Simulation summary

At the PBEsol level, wurtzite lithium fluoride (space group #186) (P = 6 GPa) shows a ΔH relative to the NaCl-type structure of 65.26 meV per atom.
At the PBE level, In3AlP4 (space group Pmm2) shows a V/N of 24.9 Å^3/atom.
At the PET-OMat-S (machine-learned potential) level, SnPbSSe (space group #38) (P = 2 GPa) shows a V/N of 26.0 Å^3/atom.
According to PET-OMat-S (machine-learned potential), a two-dimensional crystal of BiSbTe3 has a mean 2D Young's modulus of 45.22 N/m.
According to PBE, LaH2F (space group #123) has a V/N of 24.9 Å^3/atom.
According to r²SCAN, Bi2Ca (space group #63) has a calculated VBM–CBM gap of 0.00 eV. When it is measured, the band gap is 0 eV (a metal, no gap).
According to PBE, YPd3Ge (space group P4mm) (+2% biaxial strain in the (001) plane) has a mean density of states in a window of roughly ±0.2 eV centred on EF of 0.574 states/eV per atom, an energy relative to the unstrained structure of 4.721 meV per atom and a direction-averaged in-plane stress σip (positive for tension) of 1.964 GPa.
According to PBEsol, silicon dioxide (space group #15) has a ΔHf of -2.87 eV/atom. As measured, SiO2 (crII) has a formation enthalpy of -910.7 kJ/mol (298.15 K).
According to PBEsol, V2HfCo2 (space group #139) has a density of 9.370 g cm⁻³, a mean distance to the closest neighbouring atom of 2.395 Å, a length of lattice vector a of 3.797 Å, a c-axis lattice parameter of 9.793 Å and an average distance from the V site to its 5 nearest neighbors of 2.296 Å.
According to PBE+D3, Sn6GeSi3 (space group Cm) (remark: doubtful) has a mean density of states in a window of roughly ±0.2 eV centred on EF of 0.055 states/eV per atom.
At the MACE-MPA-0 (machine-learned potential) level, ordered ScGa0.5Al0.5O3 (space group #187) shows a Hill shear modulus of 88.96 GPa, a Hill-averaged Young's modulus of 228.4 GPa, an elastic stiffness constant C11 of 290.6 GPa, an elastic stiffness constant C12 of 135.5 GPa, an elastic stiffness constant C13 of 125.5 GPa and an elastic stiffness constant C33 of 241.0 GPa.
At the GFN1-xTB (tight binding) level, SnSi2Ge3 (space group #8) (Cm configuration) shows a bulk elastic modulus of 72 GPa.